{"formula": "GaIrY", "sg": "P-62m, No. 189", "xc": "DFT (r2SCAN)", "ΔHf [eV per atom]": -0.91}
{"formula": "BaBiO2Br", "sg": "Cmcm", "xc": "DFT-PBE", "volume per atom [A^3/atom]": 24.2}